First-principles data

Calculations on cubic BaF2 in Fm-3m (at a pressure of 2 GPa) with PBE yield a calculated VBM–CBM gap of 7.08 eV. Measurements on BaF2 (cubic fluorite, Fm-3m) at ambient pressure find a band gap of 11.0 eV.
With MS2, we obtain for CsCl-type IrAl a mean Fermi speed of 4.770 10⁵ m/s.
With PET-OMat-S (machine-learned potential), we obtain for B6P in R-3m (biaxial ε∥ = -1.2%, (0001) plane) a ΔE vs. the undeformed cell of 4.242 meV/atom and an average of the two in-plane principal stresses (tension taken as positive) of -6.591 GPa.
With r2SCAN, we obtain for B2 CoGa in Pm-3m (using the CoAl cell parameters) an electronic density of states near the Fermi level (within about 0.2 eV) of 0.502 states/eV per atom, a mean Fermi speed of 4.379 10⁵ m/s, a spin polarisation in the vicinity of the Fermi level of 50.26 %, a Hill-averaged shear modulus GH of 62.82 GPa, an E_VRH of 171.7 GPa and an elastic stiffness constant C11 of 236.3 GPa.